Simulation summary

With r²SCAN+rVV10, we obtain for Si₂C₂H₃Cl₅ (P1̄) a second-order elastic constant C44 of 10.4 GPa, a second-order elastic constant C55 of 5.2 GPa, a second-order elastic constant C66 of 4.5 GPa, a second-order elastic constant C14 of -1.3 GPa, a second-order elastic constant C15 of -0.5 GPa and a second-order elastic constant C16 of 2.4 GPa.
Calculations on BaBr₂·2H₂O (C2/c) with r²SCAN yield a second-order elastic constant C44 of 15.0 GPa, a second-order elastic constant C55 of 15.6 GPa, a second-order elastic constant C66 of 15.7 GPa, a second-order elastic constant C15 of 8.3 GPa, a second-order elastic constant C25 of 2.0 GPa and a second-order elastic constant C35 of -6.7 GPa.
Calculations on NiSn₂F₆ (C2/c) with r²SCAN+U (remark: elastically unstable) yield a second-order elastic constant C44 of 3.7 GPa, a second-order elastic constant C55 of 6.1 GPa, a second-order elastic constant C66 of -26.8 GPa, a second-order elastic constant C15 of -0.9 GPa, a second-order elastic constant C25 of -0.1 GPa and a second-order elastic constant C35 of 1.4 GPa.
With r²SCAN+U, we obtain for MgNiGe₂O₆ (C2/c) a second-order elastic constant C46 of -4.4 GPa.
With r²SCAN, we obtain for Ba₄PtCu₃ (Pmm2) a second-order elastic constant C11 of 45.1 GPa, a second-order elastic constant C12 of 11.9 GPa, a second-order elastic constant C13 of 16.9 GPa, a second-order elastic constant C22 of 46.4 GPa, a second-order elastic constant C23 of 15.2 GPa and a second-order elastic constant C33 of 17.5 GPa.
With r²SCAN+rVV10, we obtain for Sr₂GaSiP (P2₁/m) a second-order elastic constant C46 of -2.2 GPa.
With r²SCAN, we obtain for Cu₃Zn(P₂O₇)₂ (P2₁/c) a second-order elastic constant C11 of 161 GPa, a second-order elastic constant C12 of 22.8 GPa, a second-order elastic constant C13 of 52.6 GPa, a second-order elastic constant C22 of 59.2 GPa, a second-order elastic constant C23 of 37.1 GPa and a second-order elastic constant C33 of 171 GPa.
With r²SCAN, we obtain for BaMgAu4In2 (R-3m) a second-order elastic constant C11 of 106 GPa, a second-order elastic constant C12 of 59.1 GPa, a second-order elastic constant C13 of 43.5 GPa, a second-order elastic constant C33 of 71.8 GPa, a second-order elastic constant C44 of 19.4 GPa and a second-order elastic constant C14 of -10.2 GPa.
With r²SCAN, we obtain for ScZrP₂ (R3̄m) a second-order elastic constant C11 of 221 GPa, a second-order elastic constant C12 of 60.6 GPa, a second-order elastic constant C13 of 83.5 GPa, a second-order elastic constant C33 of 196 GPa, a second-order elastic constant C44 of 98.5 GPa and a second-order elastic constant C14 of 29.6 GPa.
With r²SCAN, we obtain for La₈NiCu₂ (C2/m) a second-order elastic constant C11 of 50.2 GPa, a second-order elastic constant C12 of 36.1 GPa, a second-order elastic constant C13 of 34.3 GPa, a second-order elastic constant C22 of 48.7 GPa, a second-order elastic constant C23 of 29.0 GPa and a second-order elastic constant C33 of 55.2 GPa.
With r²SCAN+U+rVV10, we obtain for C₆H₁₂CaMnO₁₂ (C2/c) a second-order elastic constant C46 of 2.2 GPa.
Calculations on BaRuSi (Cmcm) with r²SCAN+rVV10 (remark: elastically unstable) yield a second-order elastic constant C11 of 104 GPa, a second-order elastic constant C12 of 2.5 GPa, a second-order elastic constant C13 of 26.0 GPa, a second-order elastic constant C22 of 17.2 GPa, a second-order elastic constant C23 of 9.2 GPa and a second-order elastic constant C33 of 116 GPa.